First-principles data

When the reaction Mo((CH3)3CN)2* → Mo(CH3C(CH2)(CH3)N)((CH3)3CN)* + H* on Mo/Si-terminated tetragonal MoSi2(110) is calculated with rev-vdW-DF2 (remark: this method puts whole depositions too far uphill), the reaction energy at infinite separation of the adsorbed species is 0.31 eV. When the reaction Cu(P(CH3)3)(Cp)* + H* → Cu(P(CH3)3)* + CpH* on Al/Cu-terminated η2-CuAl(001) (axes b < c < a) is calculated with RPBE//rev-vdW-DF2 (remark: this method puts whole depositions too far uphill), the reaction energy at infinite separation of the adsorbed species is -1.08 eV. When the reaction Al(N(CH3)2)(CH3)* → Al(N(CH3)2)* + CH3* on Al-terminated D023-ZrAl3(110) is calculated with rev-vdW-DF2 (remark: this method puts whole depositions too far uphill), the reaction energy at infinite separation of the adsorbed species is 0.66 eV. When O2* → 2 O* on Rh(111) with 2.5 nm⁻² of preadsorbed Me-amd (1.57 nm² cell, Me-amd: N,N'-dimethylacetamidinate) is calculated with r2SCAN+rVV10//rev-vdW-DF2 (remark: not checked against measurements; the slab's lower magnetic state isn't used), the reaction energy at infinite separation of the adsorbed species is -2.69 eV. We ran optB88-vdW//rev-vdW-DF2 on the step in which adsorbed RuCl4 and adsorbed AlH2 react to give adsorbed AlH2Cl and adsorbed RuCl3 on Al/Ru-terminated RuAl(110) (remark: this method puts whole depositions too far uphill) and found that its reaction energy at infinite separation of the adsorbed species is -0.39 eV. When the dissociation of adsorbed CH3OH into adsorbed CH2OH and H on Ir(211) with 1.6 preadsorbed Cp ligands per nm² (1.82 nm² of surface per periodic cell) is calculated with r2SCAN+rVV10//rev-vdW-DF2 (remark: not checked against measurements), the reaction energy at infinite separation of the adsorbed species is -0.87 eV. We ran rev-vdW-DF2 on the splitting of surface-bound HI into hydrogen and iodine adatoms on the (0001) face of ruthenium already carrying 2.9 PF3 per square nanometer (1.02 nm² of surface per periodic cell) (remark: not checked against measurements) and found that its reaction energy at infinite separation of the adsorbed species is -2.14 eV. We ran rev-vdW-DF2 on the reaction cyclo[CH(SiCl)CHCHCHCH]* → (Cp)* + SiCl* on Si/Ti-terminated Ti5Si3(0001) (remark: not checked against measurements; the program warned about an electronic state) and found that its reaction energy at infinite separation of the adsorbed species is -0.98 eV. When CHOH(a) → COH(a) + H(a) on the Al-terminated (100) face of NiAl is calculated with RPBE//rev-vdW-DF2 (remark: not checked against measurements), the reaction energy at infinite separation of the adsorbed species is 0.21 eV. We ran HSE06-D3(BJ)//r2SCAN+rVV10 with a ωB97M-V cluster correction on the etch step (*NH)Si(CH3)3 + HF(g) → *NH2 + SiF(CH3)3(g) (HF breaking the last Si-N back bond) on (101)-oriented α-cristobalite SiO2 with 4.9 single surface silanol groups per square nanometer (computational cell spanning 1.63 nm² in the surface plane) (remark: not checked against measurements) and found that its ΔE (separated reactants → separated products) is -0.61 eV, its ΔE (separated reactants → adsorbed products) is -1.16 eV and its desorption energy E_des of the volatile product is 0.55 eV. When the reaction W-O + H2 → W-H + H-O of one molecule with one W-O bond in WO3 (amorphous) (at a typical W–O–W linkage of 170°, breaking bond 2.02 Å, target W bonded to 5 O, leaving O to 2 W) is calculated with r2SCAN+rVV10 (remark: this method missed its lab check on reaction energies; a learned potential made the glass; other bonds change too; its cells are open ones, with large voids; the search is unsure in glasses with a metal; reducing the cations instead may be far more favourable; the attacked bond doesn't fully break), the E(product) − E(empty glass) − E(free molecule) is 0.56 eV. When the etch step (*Ge)(*GeH)GeBr2 → the surface without it + GeBr2(g) (GeBr2 leaving; once the site has reacted with 1 HBr) on hydrogen-terminated germanium (110) with one Ge-H bond per top-layer atom (computational cell spanning 1.36 nm² in the surface plane) is calculated with RPBE//r2SCAN+rVV10 (remark: r2SCAN+rVV10 missed its lab check on desorption), the reaction energy (products separated) is -0.90 eV and the desorption energy E_des of the volatile product is -0.13 eV. When the dissociation of adsorbed Hf(NH)F into adsorbed HfNF and H on the Hf/N-terminated HfN(100) surface is calculated with r2SCAN+rVV10//rev-vdW-DF2 (remark: this method puts whole depositions too far uphill), the reaction energy at infinite separation of the adsorbed species is 0.23 eV. When the reaction Co(acac)* + H* → Co* + Hacac* on Co/Si-terminated CoSi2(110) (Hacac: acetylacetone (enol), acac: acetylacetonate) is calculated with optB88-vdW//rev-vdW-DF2 (remark: this method puts whole depositions too far uphill), the reaction energy at infinite separation of the adsorbed species is -0.30 eV. We ran rev-vdW-DF2 on AlH(CH3)2* + CuCl* -> AlH(CH3)2Cl* + Cu* on Al/Cu-terminated θ CuAl2 (101) (remark: this method puts whole depositions too far uphill; a bond is so stretched that an adsorbate may be little more than its pieces) and found that its reaction energy at infinite separation of the adsorbed species is -0.20 eV. We ran optB88-vdW//rev-vdW-DF2 on the reaction Ti(N(CH3)2)2(Cp)* → Ti(N(CH3)2)(Cp)* + N(CH3)2* on Si/Ti-terminated C54-TiSi2(131) (axes a < b < c) (remark: this method puts whole depositions too far uphill) and found that its reaction energy at infinite separation of the adsorbed species is -0.52 eV.